At the PBEsol on HSE06 geometries level, Tc on Ga's site in β-Ga2O3 (C2/m) (charge +1, spin 3/2, on the Ga site with 6 O at a mean 2.00 Å, about Cs symmetry, nucleus: Tc with 6 O at 1.97 to 2.05 Å, part of the defect and with the most spin) (remark: transition-metal guests' couplings missed their lab check; the orbital term is left out, and may be large) shows an isotropic ⁹⁹Tc hyperfine coupling a of -224 MHz and an axial ⁹⁹Tc hyperfine coupling b (A∥ = a + 2b) of 5.12 MHz.
At the PBEsol on HSE06 geometries level, Tc on Ga's site in hexagonal GaN (charge +2, spin 1, about C3v symmetry, nucleus: Tc with 4 N at 1.90 to 1.92 Å, part of the defect and with the most spin) (remark: transition-metal guests' couplings missed their lab check; the orbital term is left out, and may be large) shows an isotropic ⁹⁹Tc hyperfine coupling a of -168 MHz and an axial ⁹⁹Tc hyperfine coupling b (A∥ = a + 2b) of 9.82 MHz.
At the DD-PBE0 on HSE06 geometries level, the Tc_{Mg} defect in periclase (magnesia) (charge +1, spin 1, about D4h symmetry, nucleus: Tc with 6 O at 2.05 to 2.12 Å, part of the defect and with the most spin) (remark: transition-metal guests' couplings missed their lab check; the orbital term is left out, and may be large) shows an isotropic ⁹⁹Tc hyperfine coupling a of -395 MHz and an axial ⁹⁹Tc hyperfine coupling b (A∥ = a + 2b) of 70.9 MHz.